Computed values

formula; space group; case; method; ionization potential [eV]
RbAuSe; Cmcm; (100) surface, ending in RbAuSe over RbAuSe, from the bulk band edges; r2SCAN+rVV10; 4.47
BaMgF₄ (barium magnesium tetrafluoride); #36; (100) facet, outermost layer BaMgF₄, subsurface BaMgF₄, from the bulk band edges; HSE06; 8.56
(010) Ba₄MgC₄N₈F₂ surface; #14; outermost layer half a layer of N, subsurface 2 Ba, from the bulk band edges; r2SCAN; 4.80
(011̄2) LaSb₅O₁₂ surface; #166; outermost layer 2 O, subsurface LaSb, from the bulk band edges; HSE06; 7.45
Ca2ScWO6; P21/c; (10-1) surface, ending in O over O and O, from the bulk band edges; HSE06; 3.51
LaAgW₂O₈ (silver lanthanum double tungstate); #12; (110) facet, outermost layer O, subsurface O and LaAgO₂, from the bulk band edges; HSE06; 7.28
(001) Pd₄Ti₂HfSb₄ surface; #121; outermost layer half a layer of Pd, subsurface Sb, from the bulk band edges; r2SCAN; 4.48
Ca₃V₂O₈ (tricalcium divanadate); #12; (001) facet, outermost layer Ca, subsurface 3 O, from the bulk band edges; HSE06; 5.25